With r2SCAN meta-GGA, we obtain for orthorhombic Zr3BBi (#63) an average volume per atom of 20 Å³/atom.
Calculations on trigonal titanium vanadium phosphide TiVP2 (#164) with r2SCAN meta-GGA yield a CIE 1976 lightness of 74, a colour parameter a* of -1, a CIE 1976 b* coordinate of 4 and a CIE 1976 a,b chroma of 4.
Calculations on Sr2LaZn9 (R-3m) with r2SCAN meta-GGA (remark: metallic, and in good metals electrons carry most of the heat) yield a B/G ratio of 2.63, a longitudinal wave speed cL of 3.71 km s⁻¹, a speed of sound (transverse waves) of 1.86 km s⁻¹, an average sound velocity of 2.09 km s⁻¹, a ΘD of 229 K and a theoretical minimum κL of 0.56 W/mK.
With r2SCAN meta-GGA, we obtain for tetragonal cesium silver magnesium fluoride Cs2AgMg2F7 (#139) a r2SCAN Eg w/o SOC of 3.96 eV.
Calculations on orthorhombic thallium indium iodide Tl2InI3 (#71) with HSE06 hybrid DFT yield a calculated band gap Eg of 2.1 eV.
With r2SCAN meta-GGA, we obtain for tetragonal Ba-Ni-Rh-Sn compound BaNiRhSn2 (#119) a mean imaginary dielectric constant ε₂ due to interband transitions at wavelengths of 800 to 2500 nm of 18.
Calculations on Ba2Mg3F10 (C2/m) with r2SCAN shifted to the HSE06 gap yield a static refractive index n(0) of 1.48, an optical dielectric constant of 2.19, a refractive index at 589 nm of 1.49, a birefringence Δn at long wavelengths of 0.007, a refractive-index anisotropy at 589 nm of 0.008 and an Abbe number Vd of 110.
With r2SCAN meta-GGA, we obtain for trigonal barium calcium lead oxide Ba3CaPb2O6 (#164) a valence-band hole effective mass within the ab plane of 2.8 m₀ and a hole effective mass along the c axis of 11 m₀.
With r2SCAN shifted to the HSE06 gap, we obtain for orthorhombic La-Nb-Rh-Bi compound LaNbRh2Bi2 (#31) a calculated absorption onset energy minus bandgap of 0.25 eV, a direct-transition absorption onset at α = 10 × 10⁴ cm⁻¹ of 1.66 eV, a direct optical absorption coefficient α at λ = 589 nm of 48 per μm and an ideal solar cell efficiency η (thickness L = 0.5 μm, direct absorption) of 25.4 %.
With r2SCAN meta-GGA, we obtain for Y3Ag (Immm) an unscreened Drude plasma energy of 3.07 eV, a lowest unscreened intraband plasma energy over electric-field directions of 2.75 eV, an energy of the lowest plasmon mode of 11.61 eV, a plasmonic FOM (−Re ε/Im ε) at 633 nm of 0.13, a solar-weighted absorptance of an optically thick sample of 44 % and a luminous transmittance T_lum for a 10 nm thin film of 31 %.
With r2SCAN meta-GGA, we obtain for rhombohedral magnesium manganese sulfide MgMn4S8 (#166) a Mn–S nearest-neighbor distance of 2.37 Å and a Mg–S nearest-neighbor distance of 2.55 Å.
Calculations on Y2Pd2Ga (Immm) with r2SCAN meta-GGA yield a 450 nm reflectance of 37 %, a 550 nm reflectance of 55 %, a 633 nm reflectance of 62 % and a 650 nm reflectance of 62 %.